First-principles data

Compound  Space group  System  Theory  Remark  Result
TaWMo₂Se₈  Cm  Sb on the Mo site (Sb_Mo) (site 1 of 2), 1 out of 4  PET-OMAD-S (machine-learned potential)  doubtful: it includes the strain energy of another functional's geometry  substitutional energy 4.31 eV
Pd₃Sn₂S₂  I2₁3  -  r2SCAN  -  unit cell dimension a 8.220 angstrom
Mg₂RuSn  P6₃/mmc  -  PBEsol  doubtful: the average over energy may be far from the value at the Fermi level itself, and can even change the other way  DOS near E_F (about ±0.4 eV) 0.602 states/eV per atom
Pt₄PdZn₅ (110) surface  P4/mmm  4.0-Å-thick slab  LDA  -  electron work function 5.15 eV
TiAl₂  I4₁/amd  Nb on the Al site (Nb_Al) (next to 8 Al and 4 Ti), 1 out of 16  r2SCAN  -  unit cell dimension a 3.975 angstrom; unit-cell parameter c 24.18 angstrom; avg. dopant–NN distance (12 neighbors) 2.813 angstrom; relative change in volume per atom 1.327 %
VH4O2ICl  Cm  -  PBEsol  not the ground state; doubtful  m_e* 1.16 m₀
Ir₄RhCu₂  Immm  -  PBEsol  -  DOS near E_F (about ±0.4 eV) 1.012 states/eV per atom
NbS  P3̄m1  Li on the Nb site (Li_Nb), 1 out of 18  vdW-DF-C09  -  DOS near E_F (about ±0.4 eV) 0.569 states/eV per atom
Co3Si  Cmcm  (100) surface, 9.3 Å film  PBEsol  -  DOS near E_F (about ±0.2 eV) 1.033 states/eV per atom; spin polarisation of the electronic states near the Fermi level -45.90 %; maximum spin magnetic moment on a single atom 1.485 μB
Ti₃VTe₈  R3̄m  neutral Ti monovacancy (v_Ti), 24-atom host supercell, chemical potentials taken from the elemental phases  PET-OMat-S (machine-learned potential)  doubtful: it includes the strain energy of another functional's geometry  defect formation enthalpy ΔH_f 3.38 eV
Y₄RhNi (010) surface  C2/c  13.1-Å-thick slab  PBEsol  -  surface energy γ 0.95 J/m²
Ti₂Pd₂Sn (0001) surface  R3̄m  4.7-Å-thick slab  vdW-DF  -  net magnetic moment μ 0.17 Bohr magnetons per atom